1. MoB2O6 in Cm, no. 8: AFQMC on cohesion (against r2SCAN) auxiliary-field quantum Monte Carlo correction to the cohesive energy -0.09 eV atom⁻¹